* amorphous In-Zn-O with In:Zn = 1:3, Zn atom (neighbours O at 1.80, 1.86 and 2.05 Å; nearest metal Zn at 3.01 Å; 2.32 Å from the defect) at an O vacancy (charge +2; the missing O was bonded to 1 In and 3 Zn; nearest metals Zn at 2.3 Å, Zn at 2.3 Å, Zn at 2.5 Å, In at 2.5 Å and Zn at 3.1 Å): HSE06 ΔSCF on r²SCAN geometries (remark: not checked against measurements; a learned potential made the glass; includes a lasting rearrangement of the glass; without the cell's charged background, about 0.2 eV higher per unit of positive charge) XPS chemical shift ΔE_b of the Zn 2p level relative to its mean in the defect-free film 0.57 eV
* amorphous Ga-Zn-O with Ga:Zn = 1:2, Zn atom (with a share of the trapped electrons; neighbours O at 1.96, 2.06 and 2.15 Å; nearest metal Ga at 2.43 Å; 6.21 Å from the defect) at interstitial H (charge -1; as a hydroxyl; nearest metals Ga at 2.3 Å, Zn at 2.4 Å, Zn at 2.6 Å, Zn at 2.7 Å and Zn at 3.0 Å): LAK ΔSCF on r²SCAN geometries (remark: not checked against measurements; a learned potential made the glass; metals trap two of the electrons, and in HSE06 such forms are almost never as stable as charge +1; includes a lasting rearrangement of the glass; without the cell's charged background, about 0.2 eV higher per unit of positive charge) XPS chemical shift ΔE_b of the Zn 2p level relative to its mean in the defect-free film -0.39 eV